First-principles data

## Co2Pt2Ni3 (C2/m), (100) surface, 12.0 Å film
PBEsol results
magnetic moment per atom: 0.9 μ_B/atom

## TiWSi (Pnma), (001) surface, 8.0 Å film
HSE06 results
density of electronic states g(E) within roughly 0.2 eV on either side of the Fermi level: 0.400 states/eV per atom

## hexagonal niobium diselenide (No. 194)
MS0 results
remark: doubtful: the cell's symmetry or starting geometry may have kept it from a lower structure
density of electronic states g(E) within roughly 0.4 eV on either side of the Fermi level: 0.601 states/eV per atom

## orthorhombic GaAl6P2As5 (No. 44), As-site S (site 4 of 5), 1 in 10
BLYP results
theoretical max. energy gap near E_F: 1.352 eV
theoretical gap between the highest occupied and lowest unoccupied levels: 0.000 eV